DFT results

At the r²SCAN+rVV10 level, the band of the Ga-O stretch of O bonded to Ga and Si (mixed with the Si-O stretch of O bonded to Ga and Si; one mode per cell) at the reacting site before the step O-H* + O-SiH3* → (O)2SiH2* + H2 (earlier: SiH3(NiPr2) binds at O-H and loses NiPr2 as HNiPr2) on amorphous InGaZnO4 with 6.9 OH per nm² (1.2 nm² cell) (remark: not checked against measurements; one small patch, and a learned potential made the glass) shows an absolute IR intensity A per cell (E-field perpendicular to the surface) of 3.2 km/mol.